[scalar-relativistic ωB97M-V] single gas-phase pair of neutral Hf and Hg atoms, lowest electronic state found, relative to the separate atoms (remark: not checked against measurements): two-body interaction energy at 1 Å separation = 315.2 eV
[scalar-relativistic MP2] single gas-phase pair of neutral Lu and Re atoms, lowest electronic state found, relative to the separate atoms (remark: not checked against measurements; lacks spin-orbit coupling, which matters here): two-body interaction energy at 1.1 Å separation = 152.0 eV, two-body interaction energy at 1.2 Å separation = 90.76 eV, two-body interaction energy at 1.3 Å separation = 53.72 eV, two-body interaction energy at 1.4 Å separation = 31.05 eV